Computed values

According to DFT (PBEsol), NbSiAs (P4/nmm) has a density of electronic states g(E) within roughly 0.2 eV on either side of the Fermi level of 0.198 states/eV per atom.
According to rVV10, a 2D form of CdGeSe3 (R3m) (1 layer) has a density of electronic states g(E) within roughly 0.2 eV on either side of the Fermi level of 0.533 states/eV per atom.
At the DFT (PBEsol) level, a slab cut parallel to the (001) plane of Ir (about 10 Å thick) shows a density of electronic states g(E) within roughly 0.2 eV on either side of the Fermi level of 1.016 states/eV per atom.
Experiment gives Fe0.5Ni0.5 (alloy, Fm-3m) an ordered moment of 2.6 μB (for Fe, neutron diffraction and magnetometry). According to r2SCAN meta-GGA, NiFe (R-3m) has a density of electronic states g(E) within roughly 0.2 eV on either side of the Fermi level of 0.754 states/eV per atom, a ⟨v_F⟩ of 3.900 10⁵ m/s, a spin polarisation of the electronic states near the Fermi level of -64.49 % and a max. atomic spin moment m_s of 2.766 Bohr magnetons.
According to WC, CsCl-type ScCd has a density of electronic states g(E) within roughly 0.2 eV on either side of the Fermi level of 1.057 states/eV per atom and a ⟨v_F⟩ of 3.343 10⁵ m/s.
According to DFT (PBEsol), HfMoN2(11-20) (P-6m2) (10.8 Å film) has a density of electronic states g(E) within roughly 0.2 eV on either side of the Fermi level of 0.596 states/eV per atom.
According to DFT-LDA, the (110) surface plane of β-brass (CuZn) (Pm-3m) (8.4 Å film) has a density of electronic states g(E) within roughly 0.2 eV on either side of the Fermi level of 0.373 states/eV per atom.
According to vdW-DF, AlCu(11-20) (R-3m) (5.6 Å film) has a density of electronic states g(E) within roughly 0.2 eV on either side of the Fermi level of 0.426 states/eV per atom.
At the DFT (PBEsol) level, a slab cut parallel to the (100) plane of Ag3Sn (about 7 Å thick) (remark: doubtful) shows a density of electronic states g(E) within roughly 0.2 eV on either side of the Fermi level of 0.306 states/eV per atom.
According to DFT (PBEsol), CoCuAl2 (P4/mmm) has a density of electronic states g(E) within roughly 0.2 eV on either side of the Fermi level of 0.445 states/eV per atom, a ⟨v_F⟩ of 4.904 10⁵ m/s, a spin polarisation of the electronic states near the Fermi level of 1.93 % and a max. atomic spin moment m_s of 0.364 Bohr magnetons.
At the DFT-LDA level, TiSnS2Se2 (P2/m) shows a density of electronic states g(E) within roughly 0.2 eV on either side of the Fermi level of 0.271 states/eV per atom, a Hill shear modulus of 21.42 GPa, an E_Hill of 55.53 GPa and a Poisson's ratio (Hill) of 0.296.
According to DFT (PBEsol), the (010) surface of LaAu (Cmcm) (5.7 Å film) has a density of electronic states g(E) within roughly 0.2 eV on either side of the Fermi level of 1.147 states/eV per atom.
At the PBEsol+D3(BJ) level, the (010) surface of Li2Ga (Cmcm) (18.7 Å film) shows a density of electronic states g(E) within roughly 0.2 eV on either side of the Fermi level of 0.351 states/eV per atom.
According to DFT (PBE), hcp Cs(0001) (17.6 Å film) has a density of electronic states g(E) within roughly 0.2 eV on either side of the Fermi level of 1.260 states/eV per atom.
According to DFT (PBE), NiCuAl2(110) (P4/mmm) (4.1 Å film) has a density of electronic states g(E) within roughly 0.2 eV on either side of the Fermi level of 0.367 states/eV per atom.
At the DFT (PBE) level, a (10-10) film of Nb2C (about 8 Å thick) shows a density of electronic states g(E) within roughly 0.2 eV on either side of the Fermi level of 0.854 states/eV per atom.